Calculated properties

Formula; Space group; Case; Functional; Remark; Result
RuB (ruthenium monoboride); I4₁md, #109; (110) surface plane, 6.0 Å film; optPBE-vdW; doubtful: it includes the strain energy of another functional's geometry; surface energy 2.83 J/m²
In₂CuAu₃; P4mm, #99; Ga_In defect (next to 6 Au and 4 Cu), 1 in 8; PET-OMAD-S (machine-learned potential); -; substitution energy -0.07 eV
BaSr2Cu; -; (11-20) film, about 9 Å thick (on the ordered crystal's own axes), with Eu for the outermost Ba; r2SCAN meta-GGA; -; "density of states within about 0.2 eV of the Fermi level 0.828 states/eV per atom; spin polarisation near the Fermi level 49.46 %; largest spin moment on one atom 6.771 μB"
MnCa₂I₆; P3̄1m, #162; -; rVV10; -; "elastic constant C44 5.88 GPa; largest spin moment on one atom 4.540 μB; Poisson's ratio (Hill average) 0.289"
KAs₂; C2/m, #12; -; HSE06 hybrid DFT; -; "lattice constant a 13.17 Å; lattice constant b 3.646 Å; lattice constant c 9.017 Å; density 3.540 g/cm³; mean distance to the nearest neighbour 2.797 Å; β of the conventional cell 125.1 °"
CuCaP₂; -; (100)-cut slab, about 10 Å thick (on the ordered crystal's own axes), with La for the outermost Ca; DFT-LDA; doubtful; work function 4.23 eV
Pt7Ni; Fm-3m; Ag substituting for Ni, 1 in 4; r2SCAN+rVV10; -; substitution energy 0.01 eV
Ti6Zn5CoN2; Cm; close pair; vdW-DF3-opt2; -; density of states within about 0.4 eV of the Fermi level 0.741 states/eV per atom
Cd₈SeTe₇; R3m, #160; -; DFT (PBEsol); -; formation energy -0.40 eV per atom
Ni₃PdSc₄; R3̄m, #166; (101̄0) surface plane, 5.2 Å film; r2SCAN meta-GGA; -; work function 3.31 eV
Ta2NbW5; P-4m2; Ti substituting for Nb, 1 in 4; HSE06 hybrid DFT; -; substitution energy 0.25 eV
GaInAsSb; P4mm, #99; -; DFT-LDA; -; volume 24.7 Å³ per atom
HfTa2Nb5N8; P1; -; WC; -; density of states within about 0.4 eV of the Fermi level 0.258 states/eV per atom
hexagonal perovskite Ru₂CaBa₃O₉; -; Ca_Ba (q = 0) defect (site 1 of 2), 30-atom cell; GW (G₀W₀@r2SCAN); "not the ground state; doubtful: a missing or small moment may come from starting with too little spin, or none"; "computed widest gap near the Fermi level 1.673 eV; computed gap between filled and empty levels 1.673 eV"
Ga₅N₂PAs₂; Cm, #8; V_N (q = 0) defect (site 1 of 2), 30-atom cell; HSE06 hybrid DFT; -; computed gap between filled and empty levels 0.000 eV
Al₂Sc₄Lu₂N; I4/mmm, #139; -; r2SCAN+SOC; -; formation energy -0.73 eV per atom
Co₅Ge₃; P6₃/mcm, #193; -; r2SCAN meta-GGA; -; "lattice constant a 6.866 Å; lattice constant c 4.762 Å; density 8.755 g/cm³; mean distance to the nearest neighbour 2.340 Å; shortest distance between two atoms 2.327 Å"
NbSc₆O₁₂; R3̄, #148; Oᵢ (q = 0) defect, 38-atom cell; TM; -; density of states within about 0.4 eV of the Fermi level 0.433 states/eV per atom
MgMnNi2N; P4/mmm; -; vdW-DF2; -; "density of states within about 0.4 eV of the Fermi level 0.794 states/eV per atom; spin polarisation near the Fermi level -8.18 %; largest spin moment on one atom 2.024 μB"
SnPtSc; F4̄3m, #216; (110) surface plane, 4.5 Å film; PET-OMat-S (machine-learned potential); -; surface energy 1.12 J/m²
In2GaAl5N8; Cm; neutral N vacancy (site 7 of 8), 32-atom cell, from the pure elements; r2SCAN meta-GGA; -; formation energy 4.36 eV
GaInYLa; F4̄3m, #216; -; DFT (PBEsol); without LO-TO splitting; highest zone-center phonon 137 cm⁻¹
HgZn2Se2Te; P3m1; neutral Se-on-Hg antisite, 24-atom cell; r2SCANh; -; "computed widest gap near the Fermi level 1.267 eV; computed gap between filled and empty levels 1.267 eV"
Ni₂V₄P₃; Amm2, #38; (010) surface plane, 20.9 Å film; HSE06 hybrid DFT; -; density of states within about 0.2 eV of the Fermi level 0.375 states/eV per atom
OsCs₂O₂Cl₄; I4/mmm, #139; (100) surface plane, 3.6 Å film; HISS; -; computed smallest direct gap 4.346 eV
AgAuScY; F4̄3m, #216; (110) surface plane, 9.8 Å film; mBEEF; -; density of states within about 0.2 eV of the Fermi level 0.901 states/eV per atom
Cu₆Pd₆Y; C2/m, #12; V_Cu (q = 0) defect (site 1 of 2), 26-atom cell, from the pure elements; DFT (PBEsol); -; formation energy 1.36 eV
Ga₃N₂P; P31m, #157; (101̄0) surface plane, 15.3 Å film; DFT (PBEsol); -; ionization energy 5.42 eV
Rh₂MoW; I4/mmm, #139; Mo_W (q = 0) defect, 32-atom cell, from the pure elements; PET-OMAD-S (machine-learned potential); -; formation energy -0.05 eV
ScZr6N8; Fm-3m; neutral N vacancy (6-fold site), 30-atom cell; DFT (PBEsol); -; density of states within about 0.4 eV of the Fermi level 0.177 states/eV per atom
Zn₄K₂Cs₂SbP₃; Cm, #8; -; r2SCAN meta-GGA; -; "mean distance from Sb to its 3 nearest neighbours 2.545 Å; mean distance from P to its 3 nearest neighbours 2.388 Å"
Cu₄ScMg; F4̄3m, #216; V_Mg (q = 0) defect, 48-atom cell, from the pure elements; PET-MAD-S 1.6 (machine-learned potential); -; formation energy 1.74 eV